Simulation summary

At the DFT-PBEsol level, a (110)-oriented slab of AlN (aluminium nitride) (about 11 Å thick, with Ga for the outermost Al) shows an ionization energy of 6.03 eV.